First-principles data

Crystal; System; Theory; Remark; ²⁷Al Fermi contact coupling A_iso [MHz]; ²⁷Al anisotropic hyperfine constant b (A∥ = a + 2b) [MHz]
aluminum nitride; Sc-for-Al substitution next to an Al vacancy, charge 0, spin 3/2, about Cs symmetry, nucleus: Al with 4 N at 1.87 to 1.89 Å, 1.87 Å from the atom with the most spin, mean of 2 alike, the lower in isotropic coupling's size of 2 such; PBEsol on HSE06 geometries; the isotropic part lacks core polarization; -7.39; 0.35
corundum (alumina); C-for-Al substitution next to a Ge-for-Al substitution, charge +1, spin 1/2, about C3 symmetry, nucleus: Al with 6 O at 1.79 to 2.16 Å, 3.14 Å from the atom with the most spin, mean of 3 alike; HSE06; the isotropic part lacks core polarization; 15.2; 1.45
m-hafnium oxide; Al-for-Hf substitution next to a W-for-Hf substitution, charge -1, spin 1, about C1 symmetry, nucleus: Al with 6 O at 1.85 to 2.12 Å, part of the defect, 3.35 Å from the atom with the most spin; PBEsol on HSE06 geometries; the isotropic part lacks core polarization; 28.4; 0.97
h-boron nitride; Al-for-B substitution next to a Be-for-B substitution, at the measured lattice, charge +1, spin 1, about C1 symmetry, nucleus: Al with 4 N at 1.77 to 2.01 Å, part of the defect, 1.79 Å from the atom with the most spin; PBEsol on HSE06 geometries; the isotropic part lacks core polarization; -18.0; 1.71